Simulation summary

When MgPd$_3$ intermetallic in Cmmm, #65 is calculated with LAK (remark: doubtful: the average over energy may be far from the value at the Fermi level itself, and can even change the other way), the density of states within about 0.2 eV of the Fermi level is 0.567 states/eV per atom and the mean Fermi velocity is 4.765 10⁵ m/s.
When Na$_2$SiO$_3$ in Cmc2$_1$, #36 (ε$_{biax}$ = -1.2% in the (010) plane) is calculated with DFT (PBEsol), the energy relative to the unstrained cell is 1.545 meV/atom and the mean in-plane stress, positive in tension is -1.420 GPa.
We ran DFT (PBE) on SnGeSi2O8 in P2/m (+1% uniaxial strain along [010]) (remark: without LO-TO splitting) and found that its top optical phonon is 862 cm⁻¹.
When a two-dimensional crystal of Sb₂SSeTe is calculated with DFT (PBE) (remark: without LO-TO splitting), the top optical phonon is 237 cm⁻¹.